First-principles data

| Crystal | Space group | Theory | Remark | Mixing energy relative to Se and S in the P3121 structure [meV per atom] |
|---|---|---|---|---|
| selenium disulphide | C2, No. 5 | LDA | doubtful: it includes the strain energy of another functional's geometry | 20.73 |